Simulation summary

* PtAuSb (C2/m): r2SCAN density of states at the Fermi energy 0.38 per eV per atom